Mg2ZnBN3 [I4/mmm]
functional: DFT (PBEsol)
volume per atom: 10.5 Å³/atom